Computed values

Cr2YSbO8 in P21
functional: r²SCAN+U
density ρ: 4.50 g cm⁻³
formation energy with respect to competing phases: 232 meV per atom

PbOHBr in C2/m
functional: r²SCAN+rVV10
density ρ: 6.71 g cm⁻³
formation energy with respect to competing phases: -40 meV per atom
cohesive energy per atom: 3.63 eV/atom
experiment: PbOHBr (rhombic (laurionite-type, bromolaurionite), Pnma): density = 6.721 g/cm³ (single crystal, 292 K, printed as specific gravity)